Simulation summary

Formula	Space group	System	Theory	Remark	Result
WTaTe4	P-6m2	scandium-for-tungsten substitution, 25% Sc doping	rev-vdW-DF2	-	N(E) within ~0.4 eV of EF 0.661 states/eV per atom
ordered Ga0.5Al0.5N	P3m1	-	DFT (r2SCAN)	-	low-frequency dielectric constant 9
In3PAsSb	P3m1	-	PET-MAD-S 1.6+D3(BJ) (machine-learned potential)	without LO-TO splitting	top zone-centre optical mode 306 cm-1
HgMnTe2	P-4m2	-	DFT (LDA)	-	maximum site-projected spin moment 4.362 μB
ordered Sc0.5In0.5N	Pmmn	(010) surface plane, thickness t = 4.5 Å	DFT (LDA)	-	electron affinity (EA) 3.0 eV
CuNi7	Fm-3m	zinc-for-nickel substitution (next to 12 Ni), substitution level 1/28	DFT (r2SCAN)	-	N(E) within ~0.4 eV of EF 1.062 states/eV per atom; spin polarization near EF -71.43 %; maximum site-projected spin moment 0.865 μB
NaSrAs	P-62m	(10-10) surface plane, thickness t = 6.7 Å	MACE-MPA-0 (machine-learned potential)	-	surface formation energy 0.7 J/m2
Mo3ReS8	Pmm2	V substituting for Mo (site 1 of 3), 1 in 6	PBE+D3(BJ)	-	N(E) within ~0.4 eV of EF 0.246 states/eV per atom